Q: What does transition-state theory on RPBE//r2SCAN+rVV10 give for the reaction GeCl2(g) → GeCl2* (addition to dangling bonds; the Ge atom bridges the two sites) at two bonded surface atoms (bare Ge and bare Ge) on otherwise H-saturated Si(110) (lateral cell area of 1.25 nm²) (remark: r2SCAN+rVV10 missed its lab check on barriers; a barrierless path may exist)?
A: The log10 of the rate of crossing the barrier in s⁻¹ (from the gas at 1 Torr, per free site, 400 °C) is 0.6, the log10 of the rate of crossing the barrier in s⁻¹ (from the gas at 1 Torr, per free site, 600 °C) is 0.8, the log10 of the rate of crossing the barrier in s⁻¹ (from the gas at 1 Torr, per free site, 800 °C) is 1.0 and the log10 of the rate of crossing the barrier in s⁻¹ (from the gas at 1 Torr, per free site, 1000 °C) is 1.1.

Q: What does transition-state theory on rev-vdW-DF2//r2SCAN+rVV10 give for the etch step (*O)3Si(OH) + HF(g) → (*O)2SiF(OH) + *OH (HF breaking the Si-O back bond, with a neighbouring group of the surface as the proton's relay) on a-SiO2 with 4.1 OH/nm² (Si site with initial Si–O bond lengths of 1.59, 1.61, 1.64 and 1.65 Å, cell area 1.45 nm²) (remark: r2SCAN+rVV10 missed its lab check on barriers; one patch of a glass that a learned potential made; one site of one small amorphous model; the surface is metastable, as it has a lower form)?
A: The log10 of the rate of crossing the barrier in s⁻¹ (from the gas at 1 Torr, per free site, 250 °C) is -1.1, the log10 of the rate of crossing the barrier in s⁻¹ (from the gas at 1 Torr, per free site, 600 °C) is 0.2, the log10 of the rate constant of crossing the barrier in s⁻¹ (from the adsorbed state, 25 °C) is -5.4, the log10 of the rate constant of crossing the barrier in s⁻¹ (from the adsorbed state, 250 °C) is 1.9 and the log10 of the rate constant of crossing the barrier in s⁻¹ (from the adsorbed state, 600 °C) is 5.8.

Task: estimate the transition-state theory on HSE06-D3(BJ)//r2SCAN+rVV10 result for the reaction AsH3(g) + H* → AsH2* + H2(g) (exchange with a surface group; the two bonds swap partners) at a surface Si atom on H-covered Si(110) (lateral cell area of 1.25 nm²) (remark: not checked against measurements).
Answer: log10 of the rate of crossing the barrier in s⁻¹ (from the gas at 1 Torr, per free site, 400 °C) -11.0, log10 of the rate of crossing the barrier in s⁻¹ (from the gas at 1 Torr, per free site, 600 °C) -7.7, log10 of the rate of crossing the barrier in s⁻¹ (from the gas at 1 Torr, per free site, 800 °C) -5.6, log10 of the rate of crossing the barrier in s⁻¹ (from the gas at 1 Torr, per free site, 1000 °C) -4.1 and log10 of the rate constant of crossing the barrier in s⁻¹ (from the adsorbed state, 400 °C) -3.0

Task: estimate the transition-state theory on HSE06-D3(BJ)//r2SCAN+rVV10 with a ωB97M-V cluster correction result for the reaction SiHCl3(g) → SiCl3* + H* (dissociative adsorption) at two bonded surface atoms (bare Ge and bare Ge) on otherwise H-saturated Ge(110) (lateral cell area of 1.36 nm²) (remark: r2SCAN+rVV10 missed its lab check on barriers).
Answer: log10 of the rate of crossing the barrier in s⁻¹ (from the gas at 1 Torr, per free site, 300 °C) -4.2, log10 of the rate of crossing the barrier in s⁻¹ (from the gas at 1 Torr, per free site, 400 °C) -3.4, log10 of the rate of crossing the barrier in s⁻¹ (from the gas at 1 Torr, per free site, 500 °C) -2.8, log10 of the rate constant of crossing the barrier in s⁻¹ (from the adsorbed state, 300 °C) 2.8, log10 of the rate constant of crossing the barrier in s⁻¹ (from the adsorbed state, 400 °C) 4.1 and log10 of the rate constant of crossing the barrier in s⁻¹ (from the adsorbed state, 500 °C) 5.1

Task: estimate the transition-state theory on RPBE//r2SCAN+rVV10 result for the reaction O-AlMe2* + O3 → O-AlMe(CH2-OOOH)* (oxidant's insertion; following O-H* + AlMe3 → O-AlMe2* + CH4; the grafted Al is bonded to one O and one OH of the surface) on hydroxylated α-Al2O3(0001) with 15.3 bridging OH/nm² (lateral cell area of 1.37 nm²) (remark: not checked against measurements; a higher saddle may lie on the way; one determinant describes ozone poorly).
Answer: log10 of the rate of crossing the barrier in s⁻¹ (from the gas at 1 Torr, per free site, 100 °C) -5.1, log10 of the rate of crossing the barrier in s⁻¹ (from the gas at 1 Torr, per free site, 200 °C) -3.5, log10 of the rate of crossing the barrier in s⁻¹ (from the gas at 1 Torr, per free site, 300 °C) -2.5 and log10 of the rate of crossing the barrier in s⁻¹ (from the gas at 1 Torr, per free site, 400 °C) -1.7

Task: estimate the transition-state theory on r2SCAN+rVV10 result for the reaction SiH4(g) → SiH3* + H* (dissociative adsorption; SiH3 goes to the Al adatom and H to the Al rest atom) at an adatom and the nearest rest atom (bare Al and bare Al) on clean AlN(0001)-2×2 with Al adatoms (1.00 nm² cell) (remark: this method missed its lab check on barriers; other bonds change too).
Answer: log10 of the rate of crossing the barrier in s⁻¹ (from the gas at 1 Torr, per free site, 1100 °C) 4.3, log10 of the rate of crossing the barrier in s⁻¹ (from the gas at 1 Torr, per free site, 1350 °C) 4.2 and log10 of the rate of crossing the barrier in s⁻¹ (from the gas at 1 Torr, per free site, 1600 °C) 4.2

Q: What does transition-state theory on ωB97M-V//r2SCAN+rVV10 give for the reaction CH3(g) + H* → CH4(g) (abstraction by a radical) at a surface C atom on 4H-SiC(000-1) covered with H (lateral cell area of 0.98 nm²) (remark: r2SCAN+rVV10 missed its lab check on barriers)?
A: The log10 of the rate of crossing the barrier in s⁻¹ (from the gas at 1 Torr, per free site, 1100 °C) is 3.0, the log10 of the rate of crossing the barrier in s⁻¹ (from the gas at 1 Torr, per free site, 1350 °C) is 3.3 and the log10 of the rate of crossing the barrier in s⁻¹ (from the gas at 1 Torr, per free site, 1600 °C) is 3.5.

Task: estimate the transition-state theory on HSE06-D3(BJ)//r2SCAN+rVV10 result for the reaction O-GaEt2* + H2O → O-GaEt(OH)* + C2H6 (co-reactant's ligand exchange; following O-H* + GaEt3 → O-GaEt2* + C2H6; the grafted Ga is bonded to two O of the surface) on a-InGaZnO4 with 6.9 OH/nm² (lateral cell area of 1.16 nm²) (remark: r2SCAN+rVV10 missed its lab check on barriers; a lower path may exist; one patch of a glass that a learned potential made).
Answer: log10 of the rate of crossing the barrier in s⁻¹ (from the gas at 1 Torr, per free site, 100 °C) -5.5, log10 of the rate of crossing the barrier in s⁻¹ (from the gas at 1 Torr, per free site, 200 °C) -4.0, log10 of the rate of crossing the barrier in s⁻¹ (from the gas at 1 Torr, per free site, 300 °C) -3.0 and log10 of the rate of crossing the barrier in s⁻¹ (from the gas at 1 Torr, per free site, 400 °C) -2.3

Task: estimate the transition-state theory on ωB97M-V//r2SCAN+rVV10 result for the ligand transfer F* + HBr → Br* + HF, which hands Br to a top Ca atom (originally bonded to 7 F) on CaF2 (111) surface (A = 1.52 nm² per surface cell) (remark: r2SCAN+rVV10 missed its lab check on barriers; a barrierless path may exist; a higher saddle may lie on the way; the products lie above the transition state; the saddle covers only a later part of the step).
Answer: log10 of the rate of crossing the barrier in s⁻¹ (from the gas at 1 Torr, per free site, 150 °C) 4.0, log10 of the rate of crossing the barrier in s⁻¹ (from the gas at 1 Torr, per free site, 250 °C) 3.6, log10 of the rate of crossing the barrier in s⁻¹ (from the gas at 1 Torr, per free site, 350 °C) 3.4, log10 of the rate constant of crossing the barrier in s⁻¹ (from the start of the path, 150 °C) 11.5, log10 of the rate constant of crossing the barrier in s⁻¹ (from the start of the path, 250 °C) 11.7 and log10 of the rate constant of crossing the barrier in s⁻¹ (from the start of the path, 350 °C) 11.8

Task: estimate the transition-state theory on ωB97M-V//r2SCAN+rVV10 result for the ligand transfer F* + SiCl(CH3)3 → Cl* + SiF(CH3)3, which hands Cl to the added Al atom (originally bonded to 5 F) on α-AlF3(01-12) decorated with a single added AlF3 unit (A = 1.92 nm² per surface cell) (remark: r2SCAN+rVV10 missed its lab check on barriers; the barrier may be largely the molecule's release from another site).
Answer: log10 of the rate of crossing the barrier in s⁻¹ (from the gas at 1 Torr, per free site, 250 °C) -6.8, log10 of the rate of crossing the barrier in s⁻¹ (from the gas at 1 Torr, per free site, 350 °C) -5.5, log10 of the rate constant of crossing the barrier in s⁻¹ (from the adsorbed state, 150 °C) -8.8, log10 of the rate constant of crossing the barrier in s⁻¹ (from the adsorbed state, 250 °C) -4.7 and log10 of the rate constant of crossing the barrier in s⁻¹ (from the adsorbed state, 350 °C) -1.8

Q: What does transition-state theory on rev-vdW-DF2//r2SCAN+rVV10 give for the etch step *Mo + *OH + HF(g) → *Mo-F + H2O(g) (HF turning OH into H2O; once the site has reacted with 1 HF) on Mo(110), with half a layer of O in threefold hollows (2×1) (1.12 nm² cell) (remark: not checked against measurements; a lower path may exist; the products lie above the transition state)?
A: The log10 of the rate of crossing the barrier in s⁻¹ (from the gas at 1 Torr, per free site, 25 °C) is 4.6, the log10 of the rate of crossing the barrier in s⁻¹ (from the gas at 1 Torr, per free site, 250 °C) is 3.5, the log10 of the rate of crossing the barrier in s⁻¹ (from the gas at 1 Torr, per free site, 600 °C) is 3.0, the log10 of the rate constant of crossing the barrier in s⁻¹ (from the adsorbed state, 25 °C) is 6.4, the log10 of the rate constant of crossing the barrier in s⁻¹ (from the adsorbed state, 250 °C) is 9.0 and the log10 of the rate constant of crossing the barrier in s⁻¹ (from the adsorbed state, 600 °C) is 10.3.

Task: estimate the transition-state theory on HSE06-D3(BJ)//r2SCAN+rVV10 with a CCSD(T) cluster correction result for the etch step (*N)3Si(NH2) + HF(g) → (*N)3SiF + NH3(g) (HF replacing NH2) on amorphous Si3N4 surface terminated with 4.3 NH2 and 4.3 NH per nm² (initial d(Si-N) = 1.72, 1.75, 1.77, 1.77 Å at the reacting Si, 1.72 Å bond broken, cell area 1.16 nm²) (remark: r2SCAN+rVV10 missed its lab check on barriers; its edge-sharing tetrahedra may be unusually reactive; one patch of a glass that a learned potential made; one site of one small amorphous model; the surface is metastable, as it has a lower form).
Answer: log10 of the rate of crossing the barrier in s⁻¹ (from the gas at 1 Torr, per free site, 250 °C) -1.7, log10 of the rate of crossing the barrier in s⁻¹ (from the gas at 1 Torr, per free site, 600 °C) -0.2, log10 of the rate constant of crossing the barrier in s⁻¹ (from the adsorbed state, 25 °C) -7.5, log10 of the rate constant of crossing the barrier in s⁻¹ (from the adsorbed state, 250 °C) 1.0 and log10 of the rate constant of crossing the barrier in s⁻¹ (from the adsorbed state, 600 °C) 5.4